First-principles data

crystal, space group, system, theory, result, observed
La2AlGe2(130) slab, Immm, -, r²SCAN+rVV10, work function 3.2 eV, -
AgCu2SbTe4, I-42m, B_i defect, r²SCAN+rVV10, binding energy of one added B atom -1.90 eV; volume that one added B atom takes up 6.0 Å³; change of the cell's net moment with one B atom added 0.00 μB, -
orthorhombic ZnSiN2, Pna21, -, TASK, calculated excess of the least direct gap over the band gap in TASK 0.27 eV, -
Mg2Rh3Si, R-3m, -, r2SCAN, energy of formation -0.6 eV per atom, -
Mg7In2, C2/m, -, r2SCAN, bulk modulus 44 GPa, -
Ba3Zn5In2O11, F-43m, -, an optimally tuned hybrid (PBE-based), tuned share of exact exchange at short range 23.8 %; spread of the Wannier function that it's tuned on 1.92 Å², -
Li2Mn5F12, P21/c, -, r²SCAN+U, volume 12 Å³ per atom, -
Ta3W6Mo, P21/m, -, r2SCAN, bulk modulus 280 GPa, -
Ce2FeRu3, R-3m, -, r²SCAN+rVV10, calculated band gap 0.0 eV, -
Hf2TaC3(102) slab, Pnma, -, r2SCAN, surface energy 2.1 J/m², -
Zr2ReIn(001) slab, P4/mmm, -, r2SCAN, adsorption energy of F by r2SCAN -2.482 eV, -
Mg16SeS15, I-43m, -, r²SCANh, density 2.16 g/cm³; energy above competing phases 32 meV/atom, -
SnC6P2H18Cl4(100) slab, P2_1/c, -, r2SCAN, surface energy 0.0 J/m², -
ilmenite-type magnesium metastannate, -, -, "r²SCAN, of the electrons alone, at long wavelengths", birefringence 0.089; refractive index 1.889, -
Mo2GaC MAX phase, P63/mmc, interstitial Co, r2SCAN, binding energy of one added Co atom -1.11 eV; volume that one added Co atom takes up 7.0 Å³; change of the cell's net moment with one Co atom added 0.00 μB, -
Ca4Al2Si2O11, C2, -, DD-RSH-CAM, calculated excess of the least direct gap over the band gap by DD-RSH-CAM 0.00 eV, -
SrCaGe, Pnma, "temperature: 300, doping: 20", r²SCAN with spin-orbit coupling, conductivity mass with 10²⁰ electrons per cm³ at 300 K 0.36 mₑ; peak power factor with electrons at 300 K for 10 fs 3.2 μW/(cm K²); peak power factor with electrons at 300 K for 10 fs along the best axis 6.7 μW/(cm K²); conductivity mass with 10²⁰ holes per cm³ at 300 K 0.83 mₑ; peak power factor with holes at 300 K for 10 fs 11.8 μW/(cm K²); peak power factor with holes at 300 K for 10 fs along the best axis 19.5 μW/(cm K²), -
ZnSe, Fm-3m, -, r²SCAN+rVV10, density 6.47 g/cm³; energy above competing phases 285 meV/atom; cohesive energy 2.74 eV/atom; states at Fermi level 0.23 per eV per atom, "ZnSe (zincblende, F-43m): density 5.27 g/cm³, cohesive energy 2.7 eV per atom"
PuAg2, P6/mmm, -, r2SCAN, shear modulus 32 GPa; Young's modulus 85 GPa, -
Ge3AsTe6, P21/m, -, r²SCAN+D4, net moment 0.0 μB per atom, -
Be7Cd8SnSi16As32, I-4, -, HSE06, net moment 0.0 μB per atom, -
N2S3O5(30-2) slab, P2_1/c, -, r²SCAN+rVV10, surface energy 0.2 J/m², -
jacobsite (manganous ferrite), -, -, r²SCAN+U, energy of formation -1.8 eV per atom, "formation enthalpy -1226 kJ/mol, or -1.815 eV/atom (cubic, 298 K)"
Ga7Te10, R32, -, DD-r²SCANH with spin-orbit coupling, calculated band gap 1.6 eV, -
arsenopyrite-type FeAsTe, -, -, TASK, calculated excess of the least direct gap over the band gap in TASK 0.03 eV, -
Sc4CP2, Pbam, -, r2SCAN, density 3.36 g/cm³; energy above competing phases 13 meV/atom; cohesive energy 5.58 eV/atom; states at Fermi level 0.58 per eV per atom, -
Lu3Fe4Ge4, Immm, -, r2SCAN, largest atomic moment 2.60 μB; magnetisation 0.00 T; size of the spin polarisation at Fermi level 0.00 %; lead of parallel spins over the best other order -73 meV per magnetic atom, -
GaAl15Si8Se8, C2, -, r²SCANh, calculated band gap 1.9 eV, -
NaAgGa2O4, I-4, -, r2SCAN, volume 13 Å³ per atom, -
Ca3Ni2O7, Cmc2_1, -, r2SCAN, flatness of the equilibrium shape 1.481, -
Li2Ni3AlO6, C2, -, r²SCAN+U, largest atomic moment 1.66 μB; magnetisation 0.00 T; lead of parallel spins over the best other order -55 meV per magnetic atom, -
HfZrO4, P21/c, interstitial S, r2SCAN, binding energy of one added S atom -4.06 eV; volume that one added S atom takes up 8.5 Å³; change of the cell's net moment with one S atom added 0.00 μB, -